Calculated properties

tetragonal KB5C(001) surface [P4mm, #99] by r²SCAN (remark: may be polar) => surface energy per unit area 2.31 J/m^2
triclinic KHTe2O6F2(001) surface [P-1, #2] by r2SCAN+rVV10 => surface energy per unit area 0.32 J/m^2